DFT results

Crystal & Space group & Case & Theory & Remark & Result \\
\hline
Pd$_7$BiAs$_2$ & Fmmm & - & r²SCAN & - & density of states within about 0.4 eV of the Fermi level 0.442 states/eV per atom \\
NbMo$_2$Se$_2$Te$_4$ & P3m1 & - & HSE & - & density of states within about 0.4 eV of the Fermi level 0.425 states/eV per atom \\
TaWS$_3$Te & P1 & neutral tungsten antisite on the tantalum site (W$_\text{Ta}$) (6-fold site), 24-atom host supercell & MVS & - & density of states within about 0.4 eV of the Fermi level 0.339 states/eV per atom \\
Pd$_3$Ag$_2$Sn & P2/m & - & HSE & - & density of states within about 0.4 eV of the Fermi level 0.258 states/eV per atom \\
Mg$_3$Y$_3$Cu$_2$Ga & P31m & neutral gallium antisite on the magnesium site (Ga$_\text{Mg}$), 27-atom host supercell & GGA-PBEsol & - & density of states within about 0.4 eV of the Fermi level 0.685 states/eV per atom \\
6H-BaFeO$_3$ & P6$_3$/mmc & ruthenium-on-iron substitution (Ru$_\text{Fe}$) (site 2 of 2), 1/6 substitution & optPBE-vdW & doubtful: the cell isn't fully relaxed & density of states within about 0.4 eV of the Fermi level 0.355 states/eV per atom; spin polarisation near the Fermi level -26.76 %; net spin moment of the cell 19.28 μB; largest spin moment on one atom 3.550 μB \\
Ta$_2$CoSi$_2$ & C2/m & platinum-on-cobalt substitution (Pt$_\text{Co}$), 1/6 substitution & HSE & - & density of states within about 0.4 eV of the Fermi level 0.308 states/eV per atom \\
purple plague (AuAl$_2$) & - & iridium-on-aluminum substitution (Ir$_\text{Al}$), 1/16 substitution & vdW-DF-C09 & - & density of states within about 0.4 eV of the Fermi level 0.350 states/eV per atom \\
antiperovskite MgCo3C & Pm-3m & In substituting for Mg, 25% In & GGA-PBEsol & - & density of states within about 0.4 eV of the Fermi level 0.898 states/eV per atom; spin polarisation near the Fermi level -20.69 %; net spin moment of the cell 3.139 μB; largest spin moment on one atom 0.289 μB \\
La$_2$Ir$_3$CoSi$_4$ & P-4m2 & neutral vacancy on the silicon sublattice (V$_\text{Si}$) (next to 2 Co, 2 Ir and 1 Si), 30-atom host supercell & r²SCAN & - & density of states within about 0.4 eV of the Fermi level 0.461 states/eV per atom \\
SrAuCuSi$_2$ & I-4m2 & nickel-on-copper substitution (Ni$_\text{Cu}$), 1/5 substitution & HISS & - & density of states within about 0.4 eV of the Fermi level 0.281 states/eV per atom \\
TiMnGaC & P-6m2 & neutral Mn vacancy, 32-atom cell & r2SCAN+rVV10 & - & density of states within about 0.4 eV of the Fermi level 0.464 states/eV per atom; spin polarisation near the Fermi level 15.11 %; net spin moment of the cell 14.09 μB; largest spin moment on one atom 2.429 μB \\
Ge$_4$Si$_{11}$C & Pm & phosphorus-on-silicon substitution (P$_\text{Si}$) (site 9 of 11), 1/22 substitution & GGA-PBEsol & - & density of states within about 0.4 eV of the Fermi level 0.121 states/eV per atom \\
TaNb2Ge6 & C222 & Zr substituting for Ta, 1 in 4 & r²SCAN & - & density of states within about 0.4 eV of the Fermi level 0.316 states/eV per atom \\
CaYSn$_2$ & P4/mmm & germanium-on-tin substitution (Ge$_\text{Sn}$), 1/16 substitution & r2SCAN+D3(BJ)-ATM+SOC & - & density of states within about 0.4 eV of the Fermi level 0.554 states/eV per atom \\
Hf6MnVN2 & Amm2 & - & GGA-PBEsol & - & density of states within about 0.4 eV of the Fermi level 0.957 states/eV per atom; spin polarisation near the Fermi level -0.16 %; shear modulus (Hill average) 70.84 GPa; Young's modulus (Hill average) 186.7 GPa; highest zone-centre vibration of the computed cell 551.4 cm⁻¹; largest spin moment on one atom 1.116 μB \\